Computed values

* LaYGa₂O₆ in No. 155: SevenNet-0 (machine-learned potential) (remark: doubtful: the cell and its end members may not have kept one structure) ΔH_mix relative to LaGaO₃ (R-3c) and YGaO₃ (R-3c) 8.296 meV per atom